First-principles data

Y<sub>2</sub>O<sub>2</sub>(O<sub>2</sub>) (C2/m, no. 12), reaction: release_O2 / the RPA on a reaction (on r2SCAN's orbitals, with some energies from r2SCAN+rVV10) (remark: with the correction of another form of a product) / RPA decomposition energy per O<sub>2</sub> released: 0.03 eV per molecule